Calculated properties

rhombohedral Au₃Rb₃Sb₂ (space group R3̄m, #166) was studied in r2SCAN+rVV10, where its mean electron mass equals 0.31 electron masses.